Compound & Space group & System & Theory & Remark & Result \\
\hline
Hf0.5Zr0.5O2/SiO2 on Si(001) & - & O atom (bonded to 1 Si at 1.65 Å, 1 Hf at 2.12 Å and 1 Zr at 2.43 Å; 4.7 Å from the defect's centre; 0.8 Å into the amorphous SiO2 from the SiO2/Hf0.5Zr0.5O2 interface nearest the channel's lower face) at interstitial H (charge +1; 1.2 Å into the amorphous SiO2 from the SiO2/Hf0.5Zr0.5O2 interface nearest the channel's lower face) in a stack & r2SCAN ΔSCF on HSE06 geometries & atoms' shifts narrowly missed their lab check; one small model of the interface; a final state kept from drawing electrons into an empty level & O 1s binding energy shift with respect to the average peak position within the amorphous SiO2 on top of the channel without the defect -0.41 eV \\
monoclinic HfO2 & P21/c & S on O's site next to S on O's site, charge -1, spin 1/2, on the O site with 3 Hf at a mean 2.08 Å and the O site with 3 Hf at a mean 2.08 Å, about C1 symmetry, nucleus: O with 3 Hf at 2.00 to 2.13 Å, 3.28 Å from the atom with the most spin & r2SCAN on HSE06 geometries & in a test radical the isotropic part was over 25% off the all-electron value & isotropic hyperfine parameter a for ¹⁷O -14.9 MHz; ¹⁷O anisotropic hfi parameter (A∥ − a)/2 -4.69 MHz \\
4H-silicon carbide & P63mc, #186 & Ti_Si–C_Si complex, 4H polytype, charge -1, spin 1/2, on the quasi-cubic site of Si and the quasi-cubic site of Si, about C1 symmetry, nucleus: Si with 4 C at 1.84 to 1.90 Å, 3.17 Å from the atom with the most spin & PBEsol on HSE06 geometries & the isotropic part lacks core polarization & ²⁹Si Fermi contact term -25.4 MHz; anisotropic ²⁹Si hyperfine constant b (A∥ = a + 2b) -1.08 MHz \\
palladium silicide & P-62m, #189 & vacancy-mediated Ti diffusion, replacing palladium, with a palladium-site vacancy as its partner & RPBE on r2SCAN geometries & the same calculation in r2SCAN missed its lab check & E_a for diffusion at constant c_v 1.20 eV \\
wurtzite-type GaN with gadolinium substituted on 33.3% of the cation sites & - & (0001) film, in-plane biaxial strain -2%, a single quasi-random Ga32Gd16N48 configuration, best (lowest) unconstrained path found for reversing P in 48 f.u. & HSE06 on r2SCAN+rVV10 geometries & not checked against measurements & ΔE_sw (switching barrier) 34.5 meV per formula unit \\
a-InGaZnO (In:Ga:Zn = 1:3:2) & - & O atom (bonded to 1 In, 2 Ga and 1 Zn; 3.58 Å from the defect) at interstitial H (charge +1; as a hydroxyl; nearest metals Zn at 2.3 Å, Ga at 2.3 Å, Zn at 2.8 Å, Ga at 2.9 Å and Ga at 3.0 Å) & HSE06 on r2SCAN geometries & such values missed their lab check; a learned potential made the glass; includes a lasting rearrangement of the glass & oxygen-17 quadrupolar coupling C_Q -1.62 MHz \\
the aqueous cleavage of the Si-O bond of SiF3-OSiH3 (a cluster model of SiO2) by F⁻ & - & 4 further explicit waters, etchant at 1 mol/L, associative path & r2SCAN-D4/SMD//B3LYP-D4 & this method missed its lab check & effective activation Gibbs energy at 25 °C (maximum rise above the lowest preceding minimum, reactants included) 25.4 kJ mol⁻¹; decadic logarithm of the Eyring–Polanyi rate per bond in s⁻¹ at 25 °C with etchant at 1 mol dm⁻³ 8.3 \\
sinoite (disilicon dinitride oxide) & - & Al_Si–Al_Si complex, charge 0, spin 1, about C1 symmetry, nucleus: Al with 1 O at 1.70 Å and 3 N at 1.81 to 1.87 Å, part of the defect, 1.87 Å from the atom with the most spin & DD-PBE0 on HSE06 geometries & the isotropic part lacks core polarization & a_iso(²⁷Al) -11.7 MHz; ²⁷Al dipolar hyperfine coupling b (A_∥ = a_iso + 2b) -0.24 MHz \\
reaction Al(N(CH3)2)3* → Al(N(CH3)2)2* + N(CH3)2* on Al/Ni-terminated NiAl(110) precovered with 1.2 iPr-dad per nm² & - & 1.64 nm² cell, iPr-dad: 1,4-diisopropyl-1,4-diazabutadiene & harmonic transition-state theory on optB88-vdW//rev-vdW-DF2 & the same calculation in rev-vdW-DF2 missed its lab check on clean surfaces' barriers; any barrier to entering the layer is left out; may be too fast, as any rise to the separated fragments isn't counted & common logarithm of the reaction probability per surface collision from the gas phase at 300 °C, layer blocking not included 0.0 \\
SiF4 adsorbed on bare hexagonal La2O3(0001) & - & coverage 0.83 per nm², intact & r2SCAN+rVV10 & - & surface preparation energy (distortion to the adsorption geometry) 0.96 eV; molecular deformation energy on adsorption 3.60 eV; interaction term of the adsorption energy, with adsorbate and surface in their deformed geometries -6.53 eV; nonlocal correlation contribution to the adsorption energy (dispersion) -0.29 eV; ΔZPE of adsorption 0.02 eV; largest harmonic wavenumber of the adsorbed species 968 cm⁻¹ \\
Si-H oxidation in Si(SiH3)2F-H by H2O2 with NH3 in water (Si cluster model) & - & 1 mol dm⁻³ preassociated etchant, 3 further water molecules treated explicitly, oxidation in more than one elementary step & r2SCAN-D4/SMD//B3LYP-D4 & this method missed its lab check; the change with temperature is unreliable & log10 k (Eyring, per bond, k in s⁻¹, 80 °C, 1 M preassociated etchant) 6.6 \\
gas-phase reaction CpRu(CO)₂Et + CH3CH2OH → Ru(CH3CH2O)(C2H5)(CO)2 + cyclopentadiene & - & - & ωB97X-D3(BJ) & - & entropy of reaction at 298 K and 1 bar 17.7 J/(mol K); ZPE correction to ΔH_rxn -4.6 kJ mol⁻¹ \\
a single Si adatom on Mo(211) & - & - & RPBE & not checked against measurements & E_ads (vs. isolated atom, negative = bound) -5.596 eV \\
a-InGaZnO (In:Ga:Zn = 10:1:1) & - & O atom (bonded to 4 In; 3.74 Å from the defect) at interstitial H (charge -1; as H on metal; nearest metals In at 1.7 Å, Zn at 2.2 Å, Ga at 3.0 Å, In at 3.1 Å and In at 3.5 Å) & HSE06 on r2SCAN geometries & such values missed their lab check; a learned potential made the glass; usually not the lowest form at this charge; includes a lasting rearrangement of the glass & oxygen-17 quadrupolar coupling C_Q 2.33 MHz \\
gas-phase dissociation TaO(OH)(OtBu)2⁺ → TaO(OtBu)2⁺ + OH & - & - & ωB97M-V//ωB97X-D3(BJ) & not checked against measurements & ΔE_diss(0 K) 3.25 eV \\
amorphous indium gallium oxide with an atomic In:Ga ratio of 2:1 & - & Ga atom (bonded to 6 O; 3.56 Å from the defect) at an O vacancy holding one H (charge -1; as H on metal; the missing O was bonded to 2 In and 2 Ga; nearest metals In at 1.6 Å, In at 2.0 Å, Ga at 2.2 Å, Ga at 3.0 Å and Ga at 3.3 Å) & HSE06 on r2SCAN geometries & such values missed their lab check; a learned potential made the glass; it may ionize in a larger cell; metals trap two of the electrons, and in HSE06 such forms are almost never as stable as charge +1; includes a lasting rearrangement of the glass & C_Q (e²qQ/h) of ⁷¹Ga 24.4 MHz \\